rev-vdW-DF2//r2SCAN+rVV10 gives the reaction O-H* + WCl5 → O-WCl4* + HCl at a full inhibitor layer of acetic acid (bound by AcOH + OH* → C2H3O2* + H2O; 5.4 per nm²) on a-Al₂O₃ with a surface OH coverage of 7.2 per nm² (slab cell with a surface area of 1.11 nm²) (remark: not checked against measurements; a surface atom is drawn up, over an unknown barrier; an unconfirmed saddle; one patch of a glass that a learned potential made; other bonds change too; the reference layer relaxed to a lower form; the slab has a lower form) a ΔE‡ relative to the separated reactants of 1.69 eV, an energy barrier with respect to the adsorbed state of 2.79 eV and an inhibitor-induced shift in transition-state energy (inhibited minus uninhibited surface, each at its best site) of 2.90 eV. optB88-vdW//r2SCAN+rVV10 gives the reaction AlCl3 → AlCl2* + Cl* at a full inhibitor layer of (dimethylamino)trimethylsilane (bound by SiMe3(NMe2) → SiC5H14N* + ½ H2; 2.0 per nm²) on clean W(110) (slab cell with a surface area of 1.48 nm²) (remark: not checked against measurements; the inhibitors move aside, over an unknown barrier; the top may be a constrained point on the way into the layer) a ΔE‡ relative to the separated reactants of -0.94 eV. rev-vdW-DF2//r2SCAN+rVV10 predicts that the reaction Hf(NMe2)4 → HfC8H24N4(H)* (in which the surface's O-H bond parts, with what it took from the surface in brackets; Hf(NMe2)4 = tetrakis(dimethylamido)hafnium) at a full inhibitor layer of ethanol (bound by EtOH + OH* → C2H5O* + H2O; 5.9 per nm²), less one molecule per cell, on amorphous HfO2 with 6.7 OH per nm² (1.19 nm² cell) (remark: not checked against measurements; one patch of a glass that a learned potential made) has a ΔE‡ relative to the separated reactants of 0.02 eV, an energy barrier with respect to the adsorbed state of 0.71 eV and an inhibitor-induced shift in transition-state energy (inhibited minus uninhibited surface, each at its best site) of 1.89 eV. r2SCAN+rVV10 gives the reaction C2H3O2* + H2O → AcOH + OH* at a full inhibitor layer of acetic acid (bound by AcOH → C2H3O2* + ½ H2; 6.7 per nm²) on bare Cu(111) (1.48 nm² cell) (remark: this method missed its lab check on layers' densities and losses) a ΔE‡ relative to the separated reactants of -0.05 eV, an energy of the adsorbed products relative to the separated reactants of -0.43 eV, an overall energy change of reaction from isolated reactants to isolated products of 0.68 eV and a desorption energy of the gaseous by-product of 1.11 eV. r2SCAN+rVV10 predicts that the reaction O-H* + Hf(OtBu)4 → O-Hf(OtBu)3* + tBuOH (Hf(OtBu)4 = tetrakis(tert-butoxo)hafnium) at a full inhibitor layer of bis(dimethylamino)dimethylsilane (bound by SiMe2(NMe2)2 + H* → SiC4H12N* + C2H7N; 2.1 per nm²) on a-SiO₂ with a surface OH coverage of 4.1 per nm² (slab cell with a surface area of 1.45 nm²) (remark: not checked against measurements; one patch of a glass that a learned potential made; the slab has a lower form) has a ΔE‡ relative to the separated reactants of 0.63 eV, an energy of the adsorbed products relative to the separated reactants of -0.11 eV and an overall energy change of reaction from isolated reactants to isolated products of 0.12 eV. optB88-vdW//r2SCAN+rVV10 gives the reaction MoCp2H2 → MoH(C5H5)2* + H* (MoCp2H2 = bis(cyclopentadienyl)dihydridomolybdenum) on bare Ru(0001) (1.01 nm² cell) (remark: r2SCAN+rVV10 missed its lab check on barriers; a higher saddle may lie on the way; a lower path may exist; a structure isn't fully relaxed) a ΔE‡ relative to the separated reactants of -1.99 eV. rev-vdW-DF2//r2SCAN+rVV10 gives the reaction [C6H5N]H* + Hf(NMe2)4 → [C6H5N]Hf(NMe2)3* + HNMe2 (Hf(NMe2)4 = tetrakis(dimethylamido)hafnium) at a full inhibitor layer of aniline (bound by aniline + OH* → C6H6N* + H2O; 3.6 per nm²) on model of the native oxide film on cobalt, wurtzite CoO(0001) with bridging OH at a surface density of 5.7 nm⁻² (slab cell with a surface area of 1.40 nm²) (remark: not checked against measurements; this method nearly closes the oxide's gap) a ΔE‡ relative to the separated reactants of 1.77 eV, an energy barrier with respect to the adsorbed state of 2.42 eV, an energy of the adsorbed products relative to the separated reactants of 1.77 eV and an overall energy change of reaction from isolated reactants to isolated products of 1.32 eV. rev-vdW-DF2 on r2SCAN+rVV10 geometries predicts that the reaction Ge-O + HF → Ge-F + H-O of one molecule with one Ge-O bond in GeO₂ in non-crystalline form (at one 1.76 Å bond picked as typical, with the attacked Ge bonded to O at 1.75, O at 1.76, O at 1.77 and O at 1.77 Å, and the leaving O to 2 Ge at an angle of 126° to the bond) (remark: barely checked against measurements; a learned potential made the glass; probably about 0.2 eV too low, to judge by coupled cluster on molecules; the attacked bond doesn't fully break) has a barrier height ΔE‡ relative to the infinitely separated molecule and glass of 0.49 eV and an activation energy relative to the molecule's lowest-energy state next to the bond of 0.99 eV. r2SCAN+rVV10 gives the reaction Si-CH3 + NH3 → Si-NH2 + CH4 of one molecule with one Si-CH3 bond in hydrogenated amorphous silicon carbide (SiC:H) with 42% H (modelled as Si40C44H60) (lowest found in a search over such bonds) (remark: barely checked against measurements; the glass is a bond-switching model; probably about 0.2 eV too low, to judge by coupled cluster on molecules) a barrier height ΔE‡ relative to the infinitely separated molecule and glass of 1.78 eV. r2SCAN+rVV10 gives the reaction [C5HF6O2]* + HfCl4 → Cl* + [C5HF6O2]HfCl3 at a full inhibitor layer of hexafluoroacetylacetone (enol) (bound by Hhfac + NH2* → C5HO2F6* + NH3; 1.7 per nm²), less one molecule per cell, on non-crystalline Si₃N₄ with 4.3 surface NH₂ and 4.3 surface NH per square nanometer (slab cell with a surface area of 1.16 nm²) (remark: not checked against measurements; from a constrained structure, not a true saddle; its edge-sharing tetrahedra may be unusually reactive; one patch of a glass that a learned potential made; other bonds change too; the slab has a lower form) a ΔE‡ relative to the separated reactants of 0.24 eV and an energy barrier with respect to the adsorbed state of 2.11 eV. rev-vdW-DF2//r2SCAN+rVV10 gives the reaction Mo(cht)(CO)3 → Mo(cht)(CO)3* (between the inhibitors; Mo(cht)(CO)3 = tricarbonyl(cycloheptatriene)molybdenum) at a full inhibitor layer of bis(dimethylamino)dimethylsilane (bound by SiMe2(NMe2)2 → SiC6H17N2* + ½ H2; 2.0 per nm²) on bare Mo(110) (1.54 nm² cell) (remark: not checked against measurements; the inhibitors move aside, over an unknown barrier; the top may be a constrained point on the way into the layer) a ΔE‡ relative to the separated reactants of 0.57 eV and an energy barrier with respect to the adsorbed state of 1.16 eV. r2SCAN+rVV10 predicts that the reaction Si-C + H2O → Si-OH + H-C of one molecule with one Si-C bond in hydrogenated amorphous silicon carbonitride (SiCN:H) with 39% H (modelled as Si36N22C28H54) (at one 1.85 Å bond picked as typical, with the attacked Si bonded to 1 H, 1 N and 2 C, and the leaving C to 1 H and 3 Si at angles of 106°, 110° and 116° to the bond) (remark: barely checked against measurements; the glass is a bond-switching model; probably about 0.2 eV too low, to judge by coupled cluster on molecules) has a barrier height ΔE‡ relative to the infinitely separated molecule and glass of 2.37 eV and an activation energy relative to the molecule's lowest-energy state next to the bond of 3.03 eV. rev-vdW-DF2 on r2SCAN+rVV10 geometries gives the reaction Si-O + H2 → Si-H + H-O of one molecule with one Si-O bond in HfSiO₄ in non-crystalline form (at one 1.59 Å bond chosen for a low-energy saddle point, where the Si under attack has 4 O neighbours and the leaving O has 1 Si and 1 Hf, its other bond lying at 103° to this one) (remark: barely checked against measurements; a learned potential made the glass; probably about 0.2 eV too low, to judge by coupled cluster on molecules; the search is unsure in glasses with a metal; the attacked bond doesn't fully break) a barrier height ΔE‡ relative to the infinitely separated molecule and glass of 1.62 eV and an activation energy relative to the molecule's lowest-energy state next to the bond of 1.56 eV. PBE0-D3(BJ) on r2SCAN+rVV10 geometries gives the reaction Si-N + HF → Si-F + H-N of one molecule with one Si-N bond in amorphous SiBCN (hydrogen content 8 at.%, cell composition Si₂₈B₂₄N₅₄C₈H₁₀) (one representative bond of length 1.74 Å between the attacked Si (bound to 4 N) and the departing N (bound to 1 B and 2 Si, at 116° and 121° to the bond)) (remark: barely checked against measurements; the glass is a bond-switching model; other bonds change too; this glass's gap and easiest reactions may be those of defects; probably about 0.2 eV too low, to judge by coupled cluster on molecules; the attacked bond doesn't fully break) a barrier height ΔE‡ relative to the infinitely separated molecule and glass of 0.86 eV and an activation energy relative to the molecule's lowest-energy state next to the bond of 0.71 eV. optB88-vdW//r2SCAN+rVV10 predicts that the reaction O-H* + MoCl5 → O-MoCl4* + HCl at a full inhibitor layer of butanethiol (bound by BuSH + OH* → C4H9S* + H2O; 2.7 per nm²), less one molecule per cell, on amorphous TiO2 with 4.1 OH per nm² (1.46 nm² cell) (remark: not checked against measurements; from a constrained structure, not a true saddle; one patch of a glass that a learned potential made; the true top may be higher) has a ΔE‡ relative to the separated reactants of -0.46 eV, an energy barrier with respect to the adsorbed state of 1.36 eV and an inhibitor-induced shift in transition-state energy (inhibited minus uninhibited surface, each at its best site) of 0.44 eV. r2SCAN on r2SCAN+rVV10 geometries predicts that the reaction Ta-O + H2O → Ta-OH + H-O of one molecule with one Ta-O bond in Ta₂O₅ in non-crystalline form (single 1.85 Å bond picked for low TS energy, attacked Ta 5-fold coordinated by O, leaving O 2-fold coordinated by Ta, bond angle at that O 134°) (remark: barely checked against measurements; a learned potential made the glass; other bonds change too; probably about 0.2 eV too low, to judge by coupled cluster on molecules; the search is unsure in glasses with a metal; the attacked bond doesn't fully break; a higher saddle may lie on the way) has a barrier height ΔE‡ relative to the infinitely separated molecule and glass of -0.09 eV and an activation energy relative to the molecule's lowest-energy state next to the bond of 0.70 eV.